Simulation summary

Task: estimate the r²SCAN result for double perovskite TaGaCa2O6.
Answer: highest longitudinal-optic (LO) polar mode frequency 756 1/cm

Q: What does r2SCAN and r2SCAN+rVV10 give for CuLaBaSe3 in No. 63?
A: The highest longitudinal-optic (LO) polar mode frequency is 222 1/cm.

Task: estimate the r²SCAN result for TiZr2Ba3O9 in No. 164.
Answer: highest longitudinal-optic (LO) polar mode frequency 786 1/cm

Q: What does r²SCAN give for Na2SiO3 in Cmc21?
A: The highest longitudinal-optic (LO) polar mode frequency is 1107 1/cm.

Q: What does r2SCAN+U and HSE06 give for iron(III) vanadate-IV?
A: The highest longitudinal-optic (LO) polar mode frequency is 885 1/cm.

Task: estimate the r2SCAN+U+rVV10 and HSE06 result for TiAuF6 in No. 2.
Answer: highest longitudinal-optic (LO) polar mode frequency 761 1/cm

Q: What does r2SCAN and r2SCAN+rVV10 give for Ba2Bi2O2S3 in C2/m?
A: The highest longitudinal-optic (LO) polar mode frequency is 594 1/cm.

Q: What does r²SCAN give for TiAl4O8 in No. 12?
A: The highest longitudinal-optic (LO) polar mode frequency is 928 1/cm.